We ran optB88-vdW//rev-vdW-DF2 on Al(CH3CH(CH2)CH3)3 adsorbed on Al/Cu-terminated η2-CuAl(001) (axes b < c < a) (remark: the same calculation in rev-vdW-DF2 missed its lab check; a pose with a barely broken bond is lower; some starts fell apart, so it may be short-lived) and found that its binding energy to the surface (negative if bound) is -1.71 eV and its E_f [reference phases: Al(s), CH4(g), H2(g)] is 5.87 eV.
We ran HSE06 ΔSCF on r²SCAN+rVV10 geometries on a Si atom (in Cl4Si2; bonded to 2 Cl and Si, and to O of the surface; one of 2 alike) of reacted Si2Cl6 (split into Cl4Si2 (on La and O) and 2 × Cl (on La)) on clean h-La2O3(0001) surface (adsorption density 0.83 nm⁻²) (remark: not checked against measurements; other products may be lower; a little less sure, as it converged slowly) and found that its ΔBE(Si 2p3/2) vs. Si bonded to 3 Cl and Si in Si2Cl6(g) is -2.44 eV.
When RuO4 adsorbed on bare Ni(111) (coverage 1.20 per nm², intact) is calculated with r²SCAN+rVV10, the shortest interfacial Ru-Ni bond, adsorbate Ru to substrate Ni is 2.59 angstrom, the shortest interfacial O-Ni bond, adsorbate O to substrate Ni is 1.91 angstrom and the largest Ru-O bond length change upon adsorption is 0.294 angstrom.
When an O atom (neighbours Zn at 1.90 Å (which has 4 O), Zn at 1.94 Å (3 O), Zn at 2.01 Å (4 O), Zn at 2.06 Å (3 O); 2.82 Å from the defect) at an O vacancy (charge 0; the missing O was bonded to 4 Zn; nearest metals Zn at 1.5 Å, Zn at 1.7 Å, Zn at 2.0 Å, Zn at 2.1 Å and Zn at 2.8 Å) in non-crystalline Ga-Zn oxide of metal composition Ga:Zn = 1:5 (1 eV broadening applied, energy calibrant: measured ZnO peak) is calculated with r²SCAN with a full core hole (remark: such values missed their lab check; a learned potential made the glass), the O K-edge absorption onset at a cross section of 0.25 Mb is 531.62 eV, the centroid energy of the O K-edge absorption spectrum between 528 and 548 eV is 538.63 eV, the energy of the 1st of 3 peaks in the oxygen K-edge X-ray absorption spectrum is 536.3 eV, the energy of the 2nd of 3 peaks in the O K-edge XANES is 543.3 eV and the O K-edge absorption peak energy (3rd of 3 peaks) is 545.5 eV.
When the reaction O-H* + O-InMe2* → (O)2InMe* + CH4 (later ligand exchange; following O-H* + InMe3 → O-InMe2* + CH4; the grafted In is bonded to one O and one OH of the surface) on hydroxylated monoclinic HfO2(-111), with 2.3 terminal OH and 2.3 bridging OH per nm² (1.31 nm² cell) is calculated with transition-state theory on HSE06-D3(BJ)//r²SCAN+rVV10 (remark: r2SCAN+rVV10 missed its lab check on barriers), the base-10 logarithm of the rate constant in s⁻¹ for crossing the activation barrier at 100 °C is -8.0, the base-10 logarithm of the rate constant in s⁻¹ for crossing the activation barrier at 200 °C is -3.5, the base-10 logarithm of the rate constant in s⁻¹ for crossing the activation barrier at 300 °C is -0.6 and the base-10 logarithm of the rate constant in s⁻¹ for crossing the activation barrier at 400 °C is 1.4.
We ran DFT-r2SCAN on Zr substituting for Ta in amorphous Ta75Si25 (mean across local environments, one per site) (remark: not checked against measurements; a learned potential made the glass; only 1 site gave a value; sites were chosen for an easy hop of the host's atom) and found that its vacancy binding energy, Eb, with a neighbouring Ta vacancy (positive if attractive) is 0.47 eV, its Em (hop into adjacent Ta vacancy) is 0.62 eV and its activation energy offset from tantalum self-diffusion by vacancy hopping (migration energy difference minus vacancy binding energy) is -0.68 eV.
We ran r²SCAN+rVV10//rev-vdW-DF2 on the reaction Ir(MeCp)(chd)* → Ir(chd)* + (MeCp)* on Ir(100) (chd: 1,3-cyclohexadiene) (remark: the same calculation in rev-vdW-DF2 missed its lab check; an adsorbate's ring lies on the surface, and has nearly left its metal) and found that its forward barrier Ea,fwd, referenced to the adsorbed reactant is 0.65 eV.
When a free-standing 1.14 nm thick (10-10) film of Al3Cu2 [P-3m1] (10-layer slab, Al-terminated on both sides) is calculated with RPBE on rescaled r²SCAN geometries (remark: this method missed its lab check on elements' work functions), the Φ is 4.30 eV.
When the MoBr4/MoSi2(112) adsorption system (tetragonal phase, Si-terminated, 16.9 Si/nm² preadsorbed) (simulation cell of 1.24 nm² in the surface plane) is calculated with rev-vdW-DF2 (remark: this method missed its lab check on clean surfaces; the surface itself rearranges; the layer rearranges into a lower form than its reference; an adsorbed state may be short-lived; the layer has a lower arrangement that the search missed), the binding energy to the surface (negative if bound) is -3.13 eV.
When Y on Al's site next to a vacancy of N in wurtzite AlN [P63mc] (charge -1, spin 1, about Cs symmetry, nucleus: Al with 3 N at 1.90 to 1.95 Å, 2.85 Å from the atom with the most spin) is calculated with PBEsol on HSE06 geometries (remark: the ground state is unsure; the isotropic part lacks core polarization), the ²⁷Al Fermi contact coupling A_iso is 127 MHz and the axial part b of the aluminum-27 hyperfine interaction (A∥ = A_iso + 2b) is 8.56 MHz.
We ran DFT-r2SCAN on a nearest-neighbor N_O–Sr_Hf pair in HfO4Zr [Pc] (polar orthorhombic phase, alternating Hf and Zr (001) planes, -1 charge state, 4-fold coordinated O site, C1 symmetry) and found that its nitrogen–oxygen bond distance in the defect center is 1.526 angstrom and its total magnetic moment (spin contribution) is 0 μB.
We ran DFT-HSE06 on Pd_Sn in rutile O2Sn [P42/mnm] (charge +1, spin 1/2, about C2v symmetry, nucleus: Sn with 6 O at 2.02 to 2.27 Å, 2.27 Å from the atom with the most spin, mean of 2 alike) (remark: the isotropic part lacks core polarization) and found that its A(¹¹⁹Sn) principal value (smallest in magnitude) is 60.5 MHz, its principal ¹¹⁹Sn hyperfine coupling constant of intermediate magnitude is 65.1 MHz and its principal ¹¹⁹Sn hyperfine coupling constant of largest magnitude is 75.4 MHz.
When the band of the Si-O stretch of OH bonded to Si (mixed with the symmetric N-C stretch of CH3 bonded to N; the higher in wavenumber of 2 such; one mode per cell) at the reacting site before the step O-Mo(NMe2)3* → O-MoH(NMe2)2* + MeN=CH2 (earlier: Mo(NMe2)4 binds at O-H and loses NMe2 as HNMe2) on α-cristobalite SiO2(101) with 4.9 single silanols per nm² (1.6 nm² cell) is calculated with DFT-PBEsol, the average length of the bonds undergoing the stretching vibration is 1.623 angstrom.
We ran PBEsol on r²SCAN geometries on vacancy-assisted iridium migration in Si2W [I4/mmm] (substituting for W, as a complex with a vacant W site) (remark: not checked against measurements; may not be converged with the cell's size) and found that its solute–vacancy binding energy (positive = attractive) is 0.30 eV.
When an In atom (bonded to 5 O; 3.92 Å from the defect) at interstitial H (charge +1; as a hydroxyl; nearest metals In at 2.6 Å, In at 2.6 Å, In at 2.9 Å, In at 3.4 Å and In at 3.5 Å) in non-crystalline In-Zn oxide of metal composition In:Zn = 2:1 is calculated with LAK on r²SCAN geometries (remark: such values missed their lab check, which had only other elements; a learned potential made the glass), the C_Q(¹¹⁵In) is 244 MHz.
When Rh on Pt's site at the coherent twin boundary on (111) in Pt [Fm-3m] is calculated with PBEsol on r²SCAN geometries (remark: not checked against measurements), the segregation energy at the site closest to the fault plane (negative = bound) is 0.007 eV and the minimum segregation energy among sites near the fault, negative if attractive is -0.013 eV.